{"compound": "C2H6Cd", "space_group": "P2_1/c, no. 14", "system": "+6.75% [010]/[100] shear strain", "method": "TM", "theoretical band gap [eV]": 3.6}